Calculated properties

Task: estimate the r²SCANh, of the electrons alone, at long wavelengths result for MgCdZn2S4 (I-42m).
Answer: Δn 0.003 and refr. index 2.184

Q: What does r2SCAN give for the CaLaMgTaO6(10-3) surface (P21, monoclinic)?
A: The surface energy per unit area is 1.40 J/m2.

Q: What does r²SCAN+rVV10 give for the Al2GeTe(110) surface (I-42d, tetragonal)?
A: The surface energy per unit area is 0.79 J/m2.

Task: estimate the AMSET without the carriers' screening of phonons (r²SCAN's bands fitted to HSE06's, with spin-orbit coupling) result for ZrGeTe4 (Cmc21, orthorhombic) (temperature: 600, bands: hse06, carriers: holes, doping: 19).
Answer: AMSET thermopower at 600 K for 10¹⁹ cm⁻³ hole doping 307 μV/K, (S²σ)_max for hole doping (AMSET, T = 600 K) 16.8 μW/(cm K²), (S²σ)_max for hole doping along the highest-PF axis (AMSET, T = 600 K) 50.4 μW/(cm K²), best-to-worst-axis S²σ ratio at 600 K from AMSET, at the hole concentration that maximises the best-axis S²σ 50.0 and p-type zT_max at 600 K for an assumed κ_lat 0.51

Task: estimate the r²SCAN, from the Fermi surface result for Nb4Ru intermetallic (R-3m, rhombohedral).
Answer: average unscreened plasma frequency 5.84 eV

Q: What does r2SCAN give for a (001) slab of Hf2Pd3Hg intermetallic (P4mm, tetragonal)?
A: The surface energy per unit area is 1.56 J/m2.

Task: estimate the r²SCAN with the gap of HSE06, with independent particles result for CaBi4O9 (calcium bismuth oxide) (P2/c, monoclinic).
Answer: film extinction coefficient at 532 nm 0.00 and film refractive index at 532 nm 2.54

Task: estimate the G0W0 from r²SCAN (with r²SCAN's spin-orbit coupling added) result for ThNF (R-3m, rhombohedral).
Answer: calculated lowest direct G₀W₀ quasiparticle gap including SOC 3.80 eV and calculated difference between the direct and fundamental band gaps (G0W0+SOC) 0.00 eV